Simulation summary

monoclinic lithium tin iodide (Li2SnI4) in C2/m, No. 12; r²SCAN; formation energy -1.13 eV per atom
rhombohedral titanium niobium molybdenum phosphide (TiNbMoP3) in R3, No. 146; HSE06; formation energy -1.06 eV per atom
orthorhombic cesium strontium iodide (CsSrI3) in Cmcm, No. 63; PET-OMat-S (machine-learned potential); formation energy -1.80 eV per atom
CaSO2 in Aea2; HSE06; formation energy -1.88 eV per atom
tetragonal cesium sodium selenide (CsNaSe) in P4/nmm, No. 129; MACE-MPA-0 (machine-learned potential); formation energy -1.12 eV per atom
rhombohedral Sc2TeSe in R3m, No. 160; SCAN; formation energy -1.53 eV per atom
monoclinic cesium potassium sodium hydride (CsK2Na2H5) in C2/m, No. 12; SOGGA (remark: doubtful: it includes the strain energy of another functional's geometry); formation energy -0.12 eV per atom
hexagonal SrBa5B2P2O6 in P-6m2, No. 187; PBEsol+D3(BJ) (remark: doubtful: it includes the strain energy of another functional's geometry); formation energy -2.35 eV per atom
ZrTi2NbN4 in R3m; LDA (remark: doubtful: it includes the strain energy of another functional's geometry); formation energy -2.19 eV per atom
CaLaAuCu in F-43m; PBEsol; formation energy -0.43 eV per atom
tetragonal sodium lithium sulfide (NaLi3S2) in P-4m2, No. 115; LDA; formation energy -1.33 eV per atom
trigonal TaHf3CN3 in P3m1, No. 156; r²SCAN; formation energy -1.47 eV per atom
tetragonal Cs2TeCl4Br2 in I4/mmm, No. 139; HSE06; formation energy -1.32 eV per atom
monoclinic intermetallic Ni3CuPt2 in C2/m, No. 12; HSE06; formation energy -0.24 eV per atom
cubic intermetallic NiSn2 in Fm-3m, No. 225; RPA@r2SCAN; formation energy -0.19 eV per atom
WTlOI4 in C2/m; optB86b-vdW (remark: doubtful: it includes the strain energy of another functional's geometry); formation energy -0.97 eV per atom
tetragonal intermetallic RhPt3Zn4 in P4/mmm, No. 123; PBEsol; formation energy -0.53 eV per atom
tetragonal intermetallic SrCaLa2Cu in P4/mmm, No. 123; optB86b-vdW (remark: doubtful: it includes the strain energy of another functional's geometry); formation energy 0.10 eV per atom
monoclinic TiZrHf2S4Se4 in C2/m, No. 12; SevenNet-0+D3(BJ) (machine-learned potential); formation energy -1.44 eV per atom
hexagonal intermetallic ZrAuAl in P63/mmc, No. 194; PBEsol; formation energy -0.65 eV per atom
monoclinic Cu2Y2Mg2As3P in Cm, No. 8; r2SCAN+D3(BJ); formation energy -1.01 eV per atom
rhombohedral Cd7Se6Te in R3m, No. 160; LDA (remark: doubtful: it includes the strain energy of another functional's geometry); formation energy -0.49 eV per atom
Ti4ZnC2S in P-6m2; r2SCAN+SOC; formation energy -1.05 eV per atom
tetragonal intermetallic TiCu3Al2 in P4/mmm, No. 123; PET-OMat-S (machine-learned potential); formation energy -0.22 eV per atom